| compound | space group | theory | result |
|---|---|---|---|
| YAl2Sc4N7 | C2/m, #12 | PBE | mean bond length at the Y site for 6-fold coordination 2.326 Å; mean bond length at the Al site for 6-fold coordination 2.182 Å |
| LaY2Se3 | Immm, #71 | PBEsol | mean bond length at the Y site for 6-fold coordination 2.873 Å |